DFT results

Re diffusion along the Σ9 (114)[1-10] symmetric tilt grain boundary in bcc Mo by PBEsol (remark: the same calculation in r2SCAN missed its lab check) => ΔE_seg (reference: most stable solute site in bulk Mo, negative = segregation favored) -0.53 eV
N diffusion along the coincidence interface of Mo(110) with Ta-terminated WC-type TaN(0001), matched at 15:14 surface cells, rotated by 0.4°, TaN strained by 1.4% and -0.7% by r²SCAN (remark: this method missed its lab check; an idealized interface) => ΔE_seg (reference: most stable solute site in bulk Mo, negative = segregation favored) -2.38 eV